Computed values

r²SCAN run on Ba2HfPtO6 [Fm-3m] (remark: without LO-TO splitting) finished: ω_max(Γ) = 788 cm-1
SevenNet-l3i5 (machine-learned potential) run on ZnCdMgSe2S [P1, No. 1] finished: atomic volume = 25.5 Å³ per atom
PET-MAD-S 1.6 (machine-learned potential) run on potassium indium iodide (K2InI5) [C2, No. 5] finished: bulk elastic modulus = 7 GPa
HSE run on Ta3TiC2P2 [P3m1, No. 156] finished: single-crystal elastic constant C33 = 452.4 GPa, single-crystal elastic constant C44 = 223.6 GPa, Poisson's ratio (Voigt–Reuss–Hill average) = 0.222, longitudinal wave velocity of the polycrystalline aggregate = 6.642 km/s, aggregate shear-wave velocity VS = 3.970 km/s, ΘD (elastic) = 555.1 K